Calculated properties

Q: What does r2SCAN+rVV10 give for Nb3Si2 [P4/mbm, No. 127]?
A: The modulus of rigidity (G) is 124 GPa and the elastic modulus is 310 GPa.

Q: What does r2SCAN meta-GGA give for V_{Ir}^{0} in Ir3Hf5 [P6122, No. 178]?
A: The change in total cell magnetization due to one vacancy is 0.00 μB.

Q: What does r2SCAN meta-GGA give for BiMg2N [R-3m, No. 166]?
A: The net spin moment is 0.00 Bohr magnetons per atom.

Task: estimate the r2SCAN meta-GGA result for the (010) face of Mo7Ga16SeO48 [Fmmm, No. 69].
Answer: surface energy 0.78 J/m2

Q: What does r2SCAN meta-GGA give for the (116) face of Sn3Pd7Mn2 [I4/mmm, No. 139]?
A: The surface energy is 1.12 J/m2.

Q: What does r2SCAN meta-GGA give for Sc2YO4 [Pm, No. 6]?
A: The ρ_calc is 4.97 g/cm³, the energy relative to competing phases is 64 meV atom⁻¹, the atomisation energy per atom is 6.98 eV/atom and the electronic density of states at the Fermi level N(E_F) is 0.09 per eV per atom.

Q: What does r2SCAN meta-GGA give for the (110) face of Ni4Cu3BiO12 [Im-3, No. 204]?
A: The energy of hydrogen adsorption with the regularized-restored SCAN (r²SCAN) functional is -2.19 eV.

Q: What does r2SCAN+rVV10 give for shandite Tl2Rh3S2?
A: The compression modulus is 103 GPa.

Task: estimate the r2SCAN meta-GGA result for cubic perovskite URbO3.
Answer: net spin moment 0.00 Bohr magnetons per atom

Q: What does r2SCAN meta-GGA give for MoSi2-type Zr2Pd [I4/mmm]?
A: The modulus of rigidity (G) is 50 GPa and the elastic modulus is 133 GPa.

Q: What does r2SCANh give for WAl7Ag8O16 [P-3m1, No. 164] (remark: the magnetic order is undecided)?
A: The net spin moment is 0.09 Bohr magnetons per atom.

Task: estimate the r2SCAN+rVV10 result for the (121) face of Cd4MgS5 [I-4, No. 82] (remark: may be polar).
Answer: surface energy 0.82 J/m2

Q: What does r2SCAN meta-GGA give for V_{Ge}^{0} in MgAg2GeO4 [I-4, No. 82]?
A: The change in total cell magnetization due to one vacancy is 2 μB.

Task: estimate the HSE06 hybrid DFT result for Ca9Si5 [P63/m].
Answer: calculated direct band gap 0.68 eV

Q: What does r2SCAN meta-GGA give for interstitial He in Ti3SiN [Cmcm] (remark: in a cell of 20 atoms)?
A: The He binding energy (one added atom) is -3.13 eV and the relaxation volume Ω_rel of an interstitial helium atom is 3.6 Å3.

Q: What does r2SCAN meta-GGA give for W3Ta [Immm, No. 71]?
A: The direction-averaged CLTE at 300 K (full QHA with r2SCAN) is 4.7 10⁻⁶/K and the fraction of the positive contribution to thermal expansion canceled by modes with negative Grüneisen parameters at 300 K (r2SCAN) is 0.00 %.